DFT results

Q: What does r²SCAN give for Fe2Ni3Al3 [Amm2, #38] (remark: doubtful: the cell and its end members may not have kept one structure)?
A: The excess enthalpy over a mechanical mixture of Cmmm Fe5Al3 and Cmmm Ni5Al3 is -48.43 meV/atom.